{"formula": "4H-tin disulfide", "case": "Fe substituting for Sn (Fe_Sn), in the growth that favours it most", "xc": "r²SCAN+rVV10 with HSE06 band edges", "charge-state +2 formation energy (E_F at the VB maximum) [eV]": 0.83, "charge-state +1 formation energy (E_F at the VB maximum) [eV]": 0.67, "charge-state 0 formation energy (E_F at the VB maximum) [eV]": 1.16, "charge-state -1 formation energy (E_F at the VB maximum) [eV]": 2.61, "charge-state -2 formation energy (E_F at the VB maximum) [eV]": 5.05}
{"formula": "2H-tungsten diselenide", "case": "Ga substituting for W (Ga_W), in the growth that favours it most", "xc": "r²SCAN+rVV10 with HSE06 band edges", "remark": "further charges may be stable", "charge-state +1 formation energy (E_F at the VB maximum) [eV]": 3.75, "charge-state 0 formation energy (E_F at the VB maximum) [eV]": 3.53, "charge-state -1 formation energy (E_F at the VB maximum) [eV]": 4.09}